First-principles data

We ran DFT (r2SCAN) on monoclinic Au2Ga2SiO4 [P21/c] and found that its net magnetization is 0.0 μB/atom.

We ran r²SCAN+rVV10 on tetragonal Tl2HgGeTe4 [I-42m] and found that its net magnetization is 0.0 μB/atom.

When Ti4Mn3Ga [Im-3m] is calculated with DFT (PBEsol), the maximum local magnetic moment is 0.52 μB, the saturation magnetization is 0.09 T, the spin polarization ratio at the Fermi energy (absolute value) is 27 % and the energy gain of the FM state over the most stable alternative spin configuration is 5 meV per magnetic atom.

We ran DFT (r2SCAN) on Ba3CaGeN4 [Cc] and found that its volume is 21 Å3/atom.